{"formula": "Pd5As3", "sg": "Pmc21", "xc": "r2SCAN+rVV10", "net spin moment [Bohr magnetons per atom]": 0.00}
{"formula": "monoclinic Na3LaBi2Se6", "sg": "C2/m, no. 12", "xc": "r2SCAN+rVV10", "mass density [g/cm^3]": 5.65, "E_compound − E_competing phases [meV/atom]": 0, "cohesive energy Ec [eV/atom]": 3.65}
{"formula": "rhombohedral La2Pd17", "sg": "R-3m, no. 166", "case": "(02-21) face", "xc": "DFT (r2SCAN)", "E_surf [J/m2]": 1.55}
{"formula": "Na2NbSbO6", "sg": "R3", "xc": "DFT (r2SCAN)", "mass density [g/cm^3]": 4.58, "E_compound − E_competing phases [meV/atom]": 44, "cohesive energy Ec [eV/atom]": 5.04}
{"formula": "monoclinic Sc2SbTe5", "sg": "P2/m, no. 10", "xc": "r2SCAN+rVV10", "calculated bandgap energy [eV]": 0.15}
{"formula": "monoclinic ordered Rb0.75K0.25BF4", "sg": "Pm, no. 6", "xc": "DFT (r2SCAN)", "mass density [g/cm^3]": 3.02, "E_compound − E_competing phases [meV/atom]": 1, "cohesive energy Ec [eV/atom]": 5.00}
{"formula": "orthorhombic Zr3MoN5", "sg": "Pnma, no. 62", "xc": "DFT (r2SCAN)", "ΔHf [eV/atom]": -1.47}
{"formula": "LiFe6Ge4", "sg": "R-3m", "xc": "DFT (r2SCAN)", "G-modulus [GPa]": 68, "Young's modulus [GPa]": 172}
{"formula": "triclinic Cd4Zn7CoMo12O48", "sg": "P1, no. 1", "xc": "r2SCAN+U", "compression modulus [GPa]": 138}
{"formula": "triclinic Cu2NiO3", "sg": "P-1, no. 2", "xc": "r2SCAN+U+rVV10", "net spin moment [Bohr magnetons per atom]": 0.00}
{"formula": "tetragonal indium(II) oxide", "sg": "I4/mmm, no. 139", "xc": "DFT (r2SCAN)", "net spin moment [Bohr magnetons per atom]": 0.00}
{"formula": "orthorhombic CuIn2Ge2N5", "sg": "Cmc21, no. 36", "xc": "DFT (r2SCAN)", "net spin moment [Bohr magnetons per atom]": 0.00}
{"formula": "trigonal Mg2TiO3", "sg": "P-3m1, no. 164", "xc": "r2SCAN+U, by a search for non-collinear orders", "net moment μ_net with unconstrained spin directions [μB per formula unit]": 0.00}
{"formula": "monoclinic BaCu4O5", "sg": "C2/m, no. 12", "xc": "DFT (r2SCAN)", "ΔHf [eV/atom]": -1.19}
{"formula": "NbV3Cr4Al4", "sg": "P-3m1", "xc": "DFT (r2SCAN)", "E_compound − E_competing phases [meV/atom]": 43, "cohesive energy Ec [eV/atom]": 4.28, "DOS(EF) [per eV per atom]": 0.34}
{"formula": "cubic Pd7Te", "sg": "Fm-3m, no. 225", "xc": "DFT (r2SCAN)", "mass density [g/cm^3]": 11.56, "E_compound − E_competing phases [meV/atom]": 40, "cohesive energy Ec [eV/atom]": 3.99, "DOS(EF) [per eV per atom]": 1.29}